Simulation summary

rev-vdW-DF2 predicts that Ga<sub>3</sub>NPAs (P3m1) has an energy of formation of -0.18 eV/atom.
PBEsol gives LaIr5Al2 (I4/mmm) a lowest optical phonon at the zone centre (negative if imaginary) of 76.06 cm⁻¹.
r2SCAN gives S1 Se1 Te2 Zn4 (R3m, no. 160) a lowest optical phonon at the zone centre (negative if imaginary) of 37.49 cm⁻¹.
MACE-MPA-0 (machine-learned potential) gives LuYGe<sub>2</sub>O<sub>7</sub> (C2) a shear modulus (Hill average) of 46.47 GPa, a Young's modulus (Hill average) of 124.2 GPa, a Poisson's ratio (Hill average) of 0.336, a longitudinal speed of sound in a polycrystal of 5.799 km/s, a transverse speed of sound in a polycrystal of 2.882 km/s and an elastic Debye temperature of 398.9 K.
PBEsol gives Au<sub>3</sub>BaSi (R3m) a lowest optical phonon at the zone centre (negative if imaginary) of 29.94 cm⁻¹.
HSE06 predicts that α-elemental boron (R-3m) (+1.5% [11-20] uniaxial strain) has a computed band gap of 2.24 eV. Experiment gives unstrained B (β (rhombohedral), R-3m) a band gap of 1.6 eV.
PET-MAD-S 1.6 (machine-learned potential) predicts that CaAlF6 (Fm-3m) (+1.5% uniaxial strain along [111]) has a lowest optical phonon at the zone centre (negative if imaginary) of -42.30 cm⁻¹.
PET-OMat-S (machine-learned potential) predicts that ScInSSe (R3m) has a lowest optical phonon at the zone centre (negative if imaginary) of 39.04 cm⁻¹.